Simulation summary

VCo2NiSi5 (vanadium cobalt nickel silicide) [P3m1] | HSE06 | density of states within about 0.2 eV of the Fermi level 0.185 states/eV per atom
LaRu2Si2N [I4/mmm], (100) face, t_film = 6.1 Å | r2SCAN+SOC | density of states within about 0.2 eV of the Fermi level 0.431 states/eV per atom
La-Ir-Sn compound LaIrSn3 [I4mm] | r2SCAN+SOC | density of states within about 0.2 eV of the Fermi level 0.304 states/eV per atom
Ni2SnTe2 (nickel tin telluride) [P6_3/mmc] | r2SCAN+rVV10 | density of states within about 0.2 eV of the Fermi level 0.601 states/eV per atom